When a full inhibitor layer of CF3C2H4SH (bound by CF3C2H4SH → C3H4SF3* + ½ H2) on clean (100)-oriented TiN surface (1.78 nm² supercell, coverage of 5.6 molecules/nm²) is calculated with r2SCAN+rVV10 (remark: its electronic state is in doubt; the full layer is bonded otherwise than a lone molecule), the work function is 5.85 eV.
We ran r2SCAN+rVV10 on a full inhibitor layer of butanethiol (bound by BuSH → C4H9S* + ½ H2) on clean Cu(100) (1.01 nm² supercell, coverage of 5.9 molecules/nm²) and found that its work function is 2.62 eV.